Simulation summary

formula; symmetry; system; method; remark; result
ordered Sn0.25Si0.25Ge0.5; P3m1, #156; +2% biaxial strain parallel to (0001); PET-OMAD-S (machine-learned potential); -; "strain energy 7.652 meV/atom; average in-plane stress (σ_xx + σ_yy)/2 (tensile > 0) 2.382 GPa"
tantalum niobium vanadium nitride (Ta2Nb3VN6); P3m1, #156; +3% [1-100] uniaxial strain; DFT (PBEsol); -; "strain energy 14.76 meV/atom; uniaxial stress (+ tensile, − compressive) 15.69 GPa"
HfGeN2; P4/mmm, #123; -; SevenNet-0 (machine-learned potential); -; wavenumber of the lowest-lying optical phonon at the Brillouin zone centre (negative if imaginary) -379.8 cm⁻¹
Al2GeGa5; P3m1; -; DFT (PBEsol); -; average DOS within approximately ±0.2 eV of the Fermi level 0.294 states/eV per atom
ZnCoTe2; Pmmm; on the lattice of ZnMnTe2; DFT (PBEsol); doubtful; average DOS within approximately ±0.4 eV of the Fermi level 1.086 states/eV per atom
lanthanum ruthenium aluminum oxide (La2RuAlO6); P4/mmm, #123; -; DFT (PBEsol); -; mean atomic volume 11 Å³/atom
ordered GaSe0.5S0.5; P3m1, #156; -; PBE+D3(BJ); -; electron band mass 0.16 m_0
ordered Hg0.2Zn0.8Se0.8Te0.2; Imm2, #44; -1.2% biaxial strain parallel to (001); PBEsol+D3; -; mean atomic volume 24 Å³/atom
nickel metavanadate (NiV2O6); P-1, #2; +2% uniaxial deformation along [001], cell otherwise fixed; DFT (PBEsol); -; magnetization M 0.2 μB/atom
ordered Sn0.5Si0.5O2; Cmmm, #65; -0.5% biaxial strain parallel to (001); rigid-ion Morse (force field); -; "strain energy 0.781 meV/atom; average in-plane stress (σ_xx + σ_yy)/2 (tensile > 0) -2.492 GPa"
SrZrC2I2; Cm; -; DFT-LDA; -; mean atomic volume 23 Å³/atom
Ba2Sn; Pnma; -; DFT (PBE); -; mean atomic volume 45 Å³/atom